Simulation summary

AlMeCl2 adsorbed on bare Rh(111), coverage 1.01 per nm², intact / rev-vdW-DF2 / shortest Al_ads–Rh_surf bond distance: 2.45 angstrom
bilayer of GaSe-type Ga2SSe (Se-Ga-Ga-S from the bottom) on H-MoTe2 in AbA AbbA stacking, stacking sequence read from the bottom up, capital letters denote anions, lattice-matched by strain / DFT-LDA (remark: not checked against measurements) / energy relative to AbA BccB stacking: 70.20 meV per unit cell / vertical distance between the nearest atomic planes of adjacent layers: 3.972 angstrom / electrostatic potential difference (vacuum above minus vacuum below): -216.2 mV
amorphous InGaZnO4 (a-InGaZnO4), O atom (neighbours Ga at 1.87 Å (which has 4 O), In at 2.12 Å (4 O), In at 2.13 Å (5 O); 2.5 Å from the defect) at an O vacancy (charge +1; the missing O was bonded to 3 In and 1 Zn; nearest metals In at 1.8 Å, Zn at 1.9 Å, In at 2.5 Å, In at 2.6 Å and Ga at 3.5 Å) / LAK on r2SCAN geometries (remark: not checked against measurements; a learned potential made the glass; this form is never the stable one in HSE06) / one-third of the trace of the ¹⁷O hyperfine tensor: -52.5 MHz / ¹⁷O HFC tensor principal value of least magnitude: -40.1 MHz / intermediate-magnitude principal value of the ¹⁷O hyperfine tensor: -40.8 MHz / ¹⁷O hyperfine principal value (largest in magnitude): -76.7 MHz
CH* on Ni/Si-terminated NiSi(111) with Si* preadsorbed at 7.8 nm⁻², slab area 1.16 × 10⁻¹⁴ cm² per cell / rev-vdW-DF2 (remark: the surface itself rearranges) / smallest bond length between C of the adsorbate and Si of the surface: 1.89 angstrom / d_C–H of the adsorbed species: 1.10 angstrom
adsorbate-free (111) surface of CoSi2 with Si/Co/Si as its top three atomic layers, N atom (bonded to 2 C and Ta; N-C 1.46 Å, N-Ta 2.04 Å; one of 3 alike) of intact adsorbed Ta(NMe2)5, surface coverage 0.91 nm⁻² / r2SCAN on r2SCAN+rVV10 geometries (remark: at best metastable, as a reacted form is lower; the hole is probably overscreened in this small cell) / Bader charge of N with the core hole (hole charge included): -1.19 e / core-hole-induced increase in the adsorbate's Bader electron count (overestimates CT): 0.57
H at an interstitial site in amorphous In-Zn oxide (In:Zn = 1:2 at. ratio), charge -1, hydroxyl O bonded to Zn at 1.97 and 2.19 Å, next O at 1.9 Å from H / r²SCAN (remark: a learned potential made the glass; this method's wavenumbers just missed their lab check) / harmonic ν(O-H): 3495 cm-1 / O–H distance: 0.976 angstrom / QB(H): 0.57 e
GaEt3 adsorbed on bare TiN(111), ending in Ti, molecular adsorbate, areal density 1.08 nm⁻² / r2SCAN+rVV10 (remark: the slab's magnetism is unchecked; the slab's magnetism is probably much exaggerated; at best metastable, as a reacted form is lower in r2SCAN+rVV10) / shortest Ga_ads–Ti_surf bond distance: 2.69 angstrom / shortest C_ads–Ti_surf bond distance: 2.63 angstrom / shortest H_ads–Ti_surf bond distance: 2.08 angstrom / largest change in gallium-carbon bond length on adsorption: 0.058 angstrom / largest change in carbon-hydrogen bond length on adsorption: 0.038 angstrom
non-crystalline In–Ga–Zn oxide with [In]:[Ga]:[Zn] = 2:1:1, In atom (bonded to 5 O at 2.09 to 2.21 Å), melt-quench model no. 7, without defects / r2SCAN with semicore states (remark: such values missed their lab check, which had only other elements; a learned potential made the glass; the sign means little, as η is near 1) / nuclear quadrupole interaction constant C_Q(¹¹⁵In): 112 MHz
gaseous NiBr, name: nickel monobromide / B2GP-PLYP-D3(BJ)//ωB97X-D3(BJ) (remark: not checked against measurements; the double hybrid and the other functionals disagree) / VEA: 0.53 eV
gas-phase reaction SnCl4 + H2O → SnCl3(OH) + HCl / ωB97M(2)//PBE0-D3(BJ) (remark: not checked against measurements; the barrier from the reactants' complex may be much higher) / single-step enthalpy barrier at 298 K from separated reactants: 63.5 kJ/mol
rutile TiO2 with 1 La for Ti and 1 Ta for Ti in 16 formula units, lowest arrangement found, stress-free, space group P1, the ideal rutile cell's axes a ≤ b, single domain at 0 K and fixed strain / DFT-LDA (remark: the same calculation in r2SCAN+rVV10 missed its lab check; the rutile cell is partly reconstructed; the rutile cell can't hold a distortion that may lower it; the cell is polar, so this may be a frozen ferroelectric's response; undoped rutile TiO2 comes out much too soft) / secant permittivity along c between ±1 MV/cm: 194 / change in c-axis polarization on applying 1 MV/cm along c with the stiffer polarity: 15.91 μC/cm2 / electrostatic energy density stored under a c-axis field of 1 MV/cm in the stiffer sense: 7.80 J/cm³ / field-induced polarisation along c at 1 MV/cm, softer sense: 18.28 μC/cm2 / U_stored (E = 1 MV/cm, E ∥ c, softer polarity): 9.37 J/cm³
second transition state in the aqueous cleavage of the Si-O bond of SiH(OSiH3)2-OSiH3 (a cluster model of hydrogen silsesquioxane) by HF with H3O⁺, 3 further explicit waters, etchant at 1 mol/L, its parts already together, associative path; at this point: Si-O breaks / ωB97M-V/SMD//B3LYP-D4 / Wiberg bond index of the Si–O bond to the leaving group: 0.20 / IAO-derived charge of the silicon center: 1.69 e / q_IAO(leaving O): -0.87 e